Within HSE06+D3(BJ), C₆H₁₂N₂S₄ [P1̄, no. 2] (under 1 GPa pressure) is found to have a cell volume per atom of 9.9 Å^3/atom. Within DFT-HSE06, In4 Ni1 Pd1 [P4/mmm, no. 123] is found to have a cell volume per atom of 20.7 Å^3/atom.